{"compound": "a single S adatom on Ni(100)", "method": "RPBE", "remark": "not checked against measurements", "energy of adsorption from the free atom (negative for stable adsorption) [eV]": -5.408}
{"compound": "isolated Na atom on Cl–Si(111) with one Cl bonded to every outermost Si atom", "method": "r²SCAN+rVV10", "remark": "this method missed its lab check on metal adatoms; may depend on the cell and k-mesh", "energy of adsorption from the free atom (negative for stable adsorption) [eV]": -2.014}
{"compound": "a single Co adatom on Cu(111) with Au in a quarter of its top layer", "method": "DFT-PBEsol", "remark": "the same calculation in r2SCAN+rVV10 missed its lab check on metal adatoms; the added element's arrangement is assumed", "energy of adsorption from the free atom (negative for stable adsorption) [eV]": -3.292}
{"compound": "single Zr adatom on clean InP(110)", "method": "DFT-PBEsol", "remark": "the same calculation in r2SCAN+rVV10 missed its lab check on metal adatoms; the adatom is metastable, as it's lower once it enters or rearranges the surface; it lies within the top layers, so is no ordinary adatom", "energy of adsorption from the free atom (negative for stable adsorption) [eV]": -5.535}
{"compound": "isolated Cr adatom on O-terminated TiN(111) (a full O monolayer in place of the next N layer)", "method": "r²SCAN+rVV10", "remark": "this method missed its lab check on metal adatoms; an idealized termination", "energy of adsorption from the free atom (negative for stable adsorption) [eV]": -2.281}
{"compound": "single yttrium atom on the (111) face of aluminum", "method": "DFT-PBEsol", "remark": "the same calculation in r2SCAN+rVV10 missed its lab check on metal adatoms", "energy of adsorption from the free atom (negative for stable adsorption) [eV]": -4.040}
{"compound": "single rhenium adatom on the clean (001) face of tetragonal W2N isostructural with β-Mo2N", "method": "rev-vdW-DF2", "remark": "the same calculation in r2SCAN+rVV10 missed its lab check on metal adatoms; the adatom is metastable, as it's lower once it enters or rearranges the surface; functionals disagree on its spin; the surface is metastable, as it has a lower form", "energy of adsorption from the free atom (negative for stable adsorption) [eV]": -5.949}
{"compound": "single Ti adatom on 1.5%-biaxially-tensile-strained monolayer WSe2", "method": "rev-vdW-DF2", "remark": "the same calculation in r2SCAN+rVV10 missed its lab check on metal adatoms; a closer site of lower spin may have been missed", "energy of adsorption from the free atom (negative for stable adsorption) [eV]": -1.829}